DFT results

Compound	Space group	Method	Remark	Excess enthalpy over a mechanical mixture of P4/nmm LaCoGe and P4/nmm LaIrGe [meV atom⁻¹]
CoGe₂IrLa₂	P4̄m2, tetragonal	BEEF-vdW	doubtful: it includes the strain energy of another functional's geometry	8.724
La4Co3IrGe4	I-42m	HSE06	doubtful	33.47